First-principles data

PBEsol on r²SCAN geometries run on initially bare monoclinic HfO2(-111), then modified (O replaced by 2 F: 1.5 per nm²), recoil ejection of HfF from the surface, kick along the outward normal to the group HfF as a whole with ligands that it shared with its neighbours, which has 6 Hf-O and 1 F-Hf bonds to the surface and whose Hf lies 1.93 Å below the highest atom, 1.31 nm² cell at 0 K (remark: not checked against measurements) finished: neutral HfF removal energy at frozen geometry = 21.18 eV
DD-PBE0 on HSE06 geometries run on hafnon (hafnium silicate), complex of a substitutional N impurity at the O site and a substitutional N impurity at the O site (NO–NO), charge -1, spin 1/2, about C1 symmetry (remark: this charge is never the stable one) finished: integrated spin density summed over all Hf sites = -0.01 electrons, integrated spin density summed over all N sites = 0.91 electrons, integrated spin density summed over all O sites = 0.08 electrons, integrated spin density summed over all Si sites = 0.01 electrons
ωB97M-V//ωB97X-D3(BJ) (ωB97X-V for some structures) run on product complex of the gas-phase ligand exchange Mo(N(CH3)2)4 + AlCl3 → Mo(N(CH3)2)3Cl + Al(N(CH3)2)Cl2, singlet (remark: not checked against measurements; spin-contaminated) finished: H − H(separated reactants) at 298 K = -183.4 kJ/mol
r²SCAN ΔSCF run on amorphous oxide of In and Ga in the atomic ratio 2:1, In atom (with a share of the trapped electrons; neighbours O at 2.05, 2.09, 2.15 and 2.23 Å; nearest metal In at 2.91 Å; 2.16 Å from the defect) at an O vacancy with one H 2.6 Å away (charge -1; as H on metal; the missing O was bonded to 3 In and 1 Ga; the metals nearest to the vacant site are In at 1.7 Å, Ga at 2.2 Å, In at 2.2 Å, Ga at 2.5 Å and Ga at 3.5 Å) (remark: not checked against measurements; a learned potential made the glass; metals trap two of the electrons, and in HSE06 such forms are almost never as stable as charge +1; without the cell's charged background, about 0.2 eV higher per unit of positive charge) finished: In 3d XPS binding energy shift vs. the mean over In atoms in the defect-free film = -0.42 eV
r²SCAN+rVV10 run on mono-F-terminated Ge(111), one F per top-layer Ge, etch step Cl2(g) → Cl (on a further Ge) + Cl (on a further Ge), with the surface's Ge-Ge and Ge-Ge parted, and Ge-F formed (the first reaction of Cl2 near the Ge-Ge back bond of (*Ge)GeF3; once the site has reacted with 2 F2), 1.25 nm² cell (remark: a ligand bridges two atoms, which the equation doesn't show; an adsorbed atom starts beneath the surface) finished: ΔZPE of reaction (separated reactants → product) = 0.02 eV
ωB97X-D3(BJ) run on gas-phase ligand-exchange TS for MoI4 + SiH(CH3)3 → MoHI3 + SiI(CH3)3, triplet path finished: abs(ν_imag) = 127 cm⁻¹, r(Mo–Si) for the extra bond linking the two reactants = 2.96 Å, Mayer bond order of the additional Mo–Si bond between the two reactants = 0.31, Hirshfeld charge of the first reactant fragment = -0.10 e, Nα − Nβ on the first reactant fragment = 1.98
B3LYP-D4/C-PCM with no outer waters run on [TaO(C3H2O4)(OH)3]²⁻ dianion in the aqueous phase, distorted octahedral, singlet, ligand bound by 2 carboxyl O; ligand, in any protonation state: malonate finished: O-H bond distance (most positive H) = 0.968 Å, vibrational zero-point energy = 248.1 kJ/mol, coordination number of the Ta center = 6
r2SCAN run on zinc-blende GaP (space group F-43m), Cu on Ga's site, net spin 1 μB at charge -1 and 0 μB at charge -2 (remark: this method missed its lab check) finished: (−2/−1) CTL above the VBM = 0.66 eV, (−2/−1) CTL below the CBM = 1.19 eV
r²SCAN+rVV10 run on V_O defect in the interface region of a-La2O3 on a-SiO2, 1.8 Å into the amorphous La2O3 from interface 1, total charge 0, reaction: the O vacancy + H2 → 2 H on its cations (remark: one path at one site in one model; the top is that of the reactants' approach, before the bond breaks; a lower spin state wasn't relaxed; not checked against measurements) finished: energy of the transition state with respect to the neutral site plus free H2 = 0.08 eV
r2SCAN run on α-aluminum oxide, F interstitial defect (F_{i}), charge +1 finished: nearest-neighbor F–Al distance = 1.80 Å, spring constant for stretching between fluorine and the closest aluminum atom = 7.4 eV/Å², 2nd shortest F-Al interatomic distance around F = 1.90 Å, radial F–Al force constant kr (2nd closest neighbouring Al atom) = 2.9 eV/Å², nearest-neighbor F–O distance = 2.09 Å, spring constant for stretching between fluorine and the closest oxygen atom = 7.1 eV/Å²
r²SCAN+rVV10 run on Ni adatom on free-standing h-BN monolayer containing a four-atom nanopore (one N and its three nearest neighbours) with one H attached to each of its 6 rim atoms (remark: this method missed its lab check) finished: transition-state energy for penetration relative to the free atom = -0.22 eV, energy relative to an adatom on the pristine sheet at the transition state for passing through = 0.43 eV
r2SCAN run on Ge on Si's site near the interface of amorphous SiO2 on amorphous InGaZnO4, 0.9 Å into the amorphous SiO2 from interface 2, at a site bonded to 4 O (remark: one site in one model; shallow levels aren't counted) finished: charge state stable throughout the band gap of amorphous InGaZnO4 = 0.00 e
RPBE//rev-vdW-DF2 run on MoNBr(a) + H(a) → MoN(a) + HBr(a) step on a β-Mo2N(001) slab with both Mo and N in the terminating layer (remark: the path's real top is probably higher; only an estimate, as no saddle converged; the top lies below the separated reactants or products) finished: ΔE‡ from the separately adsorbed reactants = 2.63 eV
DD-r²SCAN run on monoclinic zirconium dioxide (space group P21/c), substitutional Sr impurity at the Zr site (SrZr), net spin 1 μB at charge -1 and 0 μB at charge -2 (remark: one charge is never the lowest (negative U); the host also self-traps holes; such values missed their lab check) finished: vertical photoionization energy for hole emission from charge state -1 = 3.16 eV
optB88-vdW on rev-vdW-DF2 geometries run on clean Ir(111) single-crystal surface, ordered monolayer of the thiol C6HF5S (R-SH → RS* + ½ H2, R = pentafluorophenyl) (remark: this kind of calculation missed its lab check; at one density or more, a ring has leant over, and binds through its carbons) finished: grafting density giving the lowest per-molecule energy (of 2.62, 3.14 and 3.93) = 2.62 molecules/nm²
PBE0-D3(BJ)/SMD//B3LYP-D4 run on the aqueous cleavage of the Si-Si bond of SiH(OSiH3)(SiH3)-SiH3 (a cluster model of silicon's native oxide) by water (helped by NH3), 3 further explicit waters, etchant at 1 mol/L, associative path (remark: this method missed its lab check) finished: ΔG‡ at 25 °C (maximum rise in G from the reactants or any prior minimum) = 53.7 kJ/mol, log₁₀(k_TST/s⁻¹) per bond (25 °C, [etchant] = 1 M) = 3.4